DFT results

formula, space group, case, functional, remark, result
Ga4PtIr3 (110), P4/mmm, 6.2 Å thick film, HISS, -, N(E) within ~0.2 eV of E_F 0.503 states/eV per atom
molybdenum disilicide (001), Pnma, 16.7 Å thick film, WC, -, N(E) within ~0.2 eV of E_F 0.188 states/eV per atom
WC-type ruthenium monoboride, -, -, rVV10, -, N(E) within ~0.4 eV of E_F 0.333 states/eV per atom
Pd3Pt3Mo, P6_3/m, -, PET-OMAD-S (machine-learned potential), -, C44 60.12 GPa; polycrystalline Poisson's ratio ν (Hill average) 0.361; polycrystalline longitudinal sound velocity 4.635 km/s; transverse elastic wave velocity in the polycrystal 2.159 km/s; Debye characteristic temperature from elastic data 295.5 K
lithium monoarsenide (010), P2_1/c, 10.5 Å thick film, EV93, -, electron work function 3.92 eV
Hf2O, Pnnm, -, r²SCAN, -, atomic volume 15.2 Å³/atom
Sr2Ag2ZrS5, C2/m, "(010) surface, 7.7 Å film", r²SCAN, -, surface energy σ 0.61 J m-2
Sn2Ga3NiY3, P31m, "neutral gallium on the tin site, relative to the pure elements, supercell of 27 atoms", PET-OMAD-S (machine-learned potential), -, formation enthalpy 0.03 eV
Cr2B, Fddd, "(010) surface, 5.5 Å film", r2SCAN+rVV10, doubtful: it includes the strain energy of another functional's geometry, surface energy σ 4.09 J m-2
GaAg2S3, Cc, -, r2SCAN+D4, -, atomic volume 21.6 Å³/atom
Bi2AgO3F, P2_1/m, -, r2SCAN+D4, -, E_f -1.32 eV atom⁻¹
InGa3PAs3, P1, "(010) surface, 4.0 Å film", HSEsol, -, theoretical direct band gap 2.488 eV